DFT results

- MgCd3Te4 (I-42m), interstitial H: the study of a defect in DD-RSH-CAM (with r²SCAN+rVV10's lattice and size correction) defect's donor level by DD-RSH-CAM, below the conduction-band bottom 1.00 eV, defect's acceptor level by DD-RSH-CAM, above the valence-band top 1.48 eV, defect's deepest level by DD-RSH-CAM, from the nearer band edge 1.00 eV, formation energy of interstitial H⁺ at the valence-band top, from H2 gas, by DD-RSH-CAM 0.89 eV
- Li$_{4}$MgIn$_{2}$GeTe$_{2}$S$_{6}$ (No. 3), S vacancy: the study of a defect in DD-RSH-CAM (with r²SCAN+rVV10's lattice and size correction) defect's donor level by DD-RSH-CAM, below the conduction-band bottom 1.78 eV, distance of the anion vacancy's deepest level from a band edge, by DD-RSH-CAM 1.06 eV
- TlLaS$_{2}$ (No. 166), P incorporated on the S sublattice: the study of a defect in DD-RSH-CAM (with r²SCAN+rVV10's lattice and size correction) defect's donor level by DD-RSH-CAM, below the conduction-band bottom 2.29 eV, defect's acceptor level by DD-RSH-CAM, above the valence-band top 0.55 eV, defect's deepest level by DD-RSH-CAM, from the nearer band edge 0.55 eV
- rock-salt magnesium sulfide (No. 225), N incorporated on the S sublattice: the study of a defect in DD-RSH-CAM (with r²SCAN's lattice and size correction) defect's donor level by DD-RSH-CAM, below the conduction-band bottom 3.12 eV, defect's acceptor level by DD-RSH-CAM, above the valence-band top 1.33 eV, defect's deepest level by DD-RSH-CAM, from the nearer band edge 1.33 eV
- AlNbO3 (P-6m2), interstitial H: the study of a defect in DD-RSH-CAM (with r²SCAN's lattice and size correction) defect's donor level by DD-RSH-CAM, below the conduction-band bottom 1.11 eV, defect's acceptor level by DD-RSH-CAM, above the valence-band top 0.96 eV, defect's deepest level by DD-RSH-CAM, from the nearer band edge 0.96 eV, formation energy of interstitial H⁺ at the valence-band top, from H2 gas, by DD-RSH-CAM 1.39 eV
- YZnAsO (No. 166), interstitial H atom: the study of a defect in DD-RSH-CAM (with r²SCAN's lattice and size correction) defect's donor level by DD-RSH-CAM, below the conduction-band bottom 1.52 eV, defect's acceptor level by DD-RSH-CAM, above the valence-band top 0.05 eV, defect's deepest level by DD-RSH-CAM, from the nearer band edge 0.05 eV, formation energy of interstitial H⁺ at the valence-band top, from H2 gas, by DD-RSH-CAM 1.22 eV
- ordered Cd$_{0.5}$Zn$_{0.5}$Te (No. 160), interstitial H atom: the study of a defect in DD-RSH-CAM (with r²SCAN's lattice and size correction) defect's donor level by DD-RSH-CAM, below the conduction-band bottom 0.81 eV, defect's acceptor level by DD-RSH-CAM, above the valence-band top 1.25 eV, defect's deepest level by DD-RSH-CAM, from the nearer band edge 0.81 eV, formation energy of interstitial H⁺ at the valence-band top, from H2 gas, by DD-RSH-CAM 0.99 eV
- Mg$_{2}$InSbN$_{4}$ (No. 31), N vacancy: a hydrogen-like model (on r²SCAN's band mass) (remark: a hydrogen-like estimate) defect's donor level by DD-RSH-CAM, below the conduction-band bottom 0.03 eV
- MgZn$_{2}$In$_{4}$Al$_{3}$SnSbN$_{12}$ (No. 1), N vacancy: a hydrogen-like model (on r²SCAN+rVV10's band mass) (remark: a hydrogen-like estimate) defect's donor level by DD-RSH-CAM, below the conduction-band bottom 0.02 eV, distance of the anion vacancy's deepest level from a band edge, by DD-RSH-CAM 0.02 eV
- ScAs$_{2}$I$_{9}$ (No. 1), Ge incorporated on the As sublattice: the study of a defect in DD-RSH-CAM (with r²SCAN+rVV10's lattice and size correction) defect's donor level by DD-RSH-CAM, below the conduction-band bottom 2.35 eV, defect's acceptor level by DD-RSH-CAM, above the valence-band top 0.97 eV, defect's deepest level by DD-RSH-CAM, from the nearer band edge 0.97 eV
- Y$_{3}$ZnPO$_{3}$F$_{2}$ (No. 166), interstitial H atom: the study of a defect in DD-RSH-CAM (with r²SCAN's lattice and size correction) defect's donor level by DD-RSH-CAM, below the conduction-band bottom 2.15 eV, defect's acceptor level by DD-RSH-CAM, above the valence-band top 0.53 eV, defect's deepest level by DD-RSH-CAM, from the nearer band edge 0.53 eV, formation energy of interstitial H⁺ at the valence-band top, from H2 gas, by DD-RSH-CAM 1.06 eV
- Nd2O3 (R-3c), O vacancy: the study of a defect in DD-RSH-CAM (with r²SCAN's lattice and size correction) (remark: 4f levels left out) defect's donor level by DD-RSH-CAM, below the conduction-band bottom 1.40 eV, defect's acceptor level by DD-RSH-CAM, above the valence-band top 5.91 eV, defect's deepest level by DD-RSH-CAM, from the nearer band edge 2.40 eV
- cadmium hydroxyfluoride (No. 19), F vacancy: the study of a defect in DD-RSH-CAM (in r²SCAN's lattice) defect's donor level by DD-RSH-CAM, below the conduction-band bottom 0.90 eV, defect's acceptor level by DD-RSH-CAM, above the valence-band top 5.36 eV, defect's deepest level by DD-RSH-CAM, from the nearer band edge 0.90 eV
- barium metasilicate (No. 19), interstitial H atom: the study of a defect in DD-RSH-CAM (with r²SCAN's lattice and size correction) defect's donor level by DD-RSH-CAM, below the conduction-band bottom 2.56 eV, defect's acceptor level by DD-RSH-CAM, above the valence-band top 6.06 eV, defect's deepest level by DD-RSH-CAM, from the nearer band edge 2.56 eV, formation energy of interstitial H⁺ at the valence-band top, from H2 gas, by DD-RSH-CAM -4.08 eV
- K$_{4}$LiMg$_{2}$GaAs$_{4}$ (No. 121), As vacancy: the study of a defect in DD-RSH-CAM (with r²SCAN+rVV10's lattice and size correction) defect's donor level by DD-RSH-CAM, below the conduction-band bottom 0.56 eV, defect's acceptor level by DD-RSH-CAM, above the valence-band top 2.28 eV, distance of the As vacancy's deepest level from a band edge, by DD-RSH-CAM 0.56 eV
- TiSi$_{5}$O$_{12}$ (No. 5), interstitial H atom: the study of a defect in DD-RSH-CAM (with r²SCAN's lattice and size correction) defect's donor level by DD-RSH-CAM, below the conduction-band bottom 4.66 eV, defect's acceptor level by DD-RSH-CAM, above the valence-band top 8.23 eV, defect's deepest level by DD-RSH-CAM, from the nearer band edge 4.66 eV